Formula & System & Method & Remark & Initial-state chemical shift of the lanthanum 3d binding energy for one atom 2.6 Å from the centre of the defect, referenced to the perfect lattice [eV] & Initial-state chemical shift of the lanthanum 3d binding energy for one atom 2.9 Å from the centre of the defect, referenced to the perfect lattice [eV] & Initial-state chemical shift of the lanthanum 3d binding energy for one atom 3.0 Å from the centre of the defect, referenced to the perfect lattice [eV] & Initial-state chemical shift of the lanthanum 3d binding energy for one atom 3.2 Å from the centre of the defect, referenced to the perfect lattice [eV] & Initial-state chemical shift of the lanthanum 3d binding energy for one atom 4.2 Å from the centre of the defect, referenced to the perfect lattice [eV] & Initial-state chemical shift of the lanthanum 3d binding energy for one atom 4.4 Å from the centre of the defect, referenced to the perfect lattice [eV] \\
\hline
hexagonal lanthanum(III) oxide & antimony replacing lanthanum, charge -2, on the O site with 4 La at 2.37 to 2.45 Å & r²SCAN & such values missed their lab check, which had only other elements & -0.20 & -0.20 & -0.15 & 0.05 & -0.31 & -0.35 \\